Calculated properties

When hexagonal MnNiGe (P6<sub>3</sub>/mmc, no. 194) is calculated with DFT (PBE), the unit-cell parameter a is 4.085 Å, the unit-cell edge length c is 5.261 Å, the density ρ is 8.134 g/cm3, the ⟨d<sub>NN</sub>⟩ is 2.449 Å, the d<sub>min</sub>(Ge–first shell) is 2.359 Å and the longest Ge–neighbour distance in the first coordination sphere is 2.701 Å. Experimentally, it has a = 4.06 Å (NiAs type).

We ran rVV10 on SbBN<sub>2</sub> (C2/m, no. 12) and found that its unit-cell parameter a is 16.05 Å, its unit-cell parameter b is 2.855 Å, its unit-cell edge length c is 4.998 Å, its density ρ is 4.729 g/cm3, its ⟨d<sub>NN</sub>⟩ is 1.626 Å and its β (conventional cell) is 99.89 degrees.

When TaSi<sub>3</sub>C<sub>4</sub> (Cm, no. 8) ((100)-plane biaxial strain: +0.5%) is calculated with DFT (PBE), the unit-cell parameter a is 9.716 Å, the unit-cell parameter b is 2.603 Å, the unit-cell edge length c is 7.202 Å, the density ρ is 5.980 g/cm3, the ⟨d<sub>NN</sub>⟩ is 1.794 Å and the d<sub>min</sub>(Ta–first shell) is 2.170 Å.

We ran DFT (PBEsol) on AuSbSSe (Amm2, no. 38) (under 1 GPa) and found that its unit-cell parameter a is 3.819 Å, its unit-cell parameter b is 3.771 Å, its unit-cell edge length c is 11.71 Å, its density ρ is 8.465 g/cm3 and its ⟨d<sub>NN</sub>⟩ is 2.635 Å.